DFT results

rev-vdW-DF2 predicts that Ti(N(CH3)2) adsorbed on Si/Ti-terminated C54-TiSi2(131) (axes a < b < c) has a minimum bond length from adsorbed-species titanium to surface silicon of 2.31 Å, a minimum Ti-Ti bond length between adsorbate and surface of 2.94 Å, a minimum bond length from adsorbed-species carbon to surface titanium of 2.57 Å, a minimum bond length from adsorbed-species hydrogen to surface titanium of 2.15 Å, a minimum bond length from adsorbed-species nitrogen to surface titanium of 2.16 Å and a Ti-N bond length of the adsorbed species of 2.09 Å.